1. amorphous Sn41Al30Ga29 oxide: r2SCAN+rVV10 (remark: a learned potential made the glass) density ρ 5.388 g/cm3, E 136.840 GPa, mean number of nearest neighbours around a cation 5.202, mean bond distance 1.960 Å, energy of formation -2.211 eV atom⁻¹